Calculated properties

Compound  Functional  C-F bond length in the transition state (breaking bond) [angstrom]  ν_imag of the transition state (magnitude, slab frozen) [cm^-1]  net Bader charge of the adsorbate at the transition state [e]  Zero-point vibrational energy correction to the forward reaction barrier [eV]
CF3C(O)CC(CF3)O* dissociation to CF2C(O)CC(CF3)O* + F* at the (100) surface of rhodium  rev-vdW-DF2  1.89  389  -1.43  -0.06